DFT results

Li$_{24}$CaMn$_3$Cl$_{32}$ (I4/mmm) / r2SCAN+U / energy of formation: -2.02 eV per atom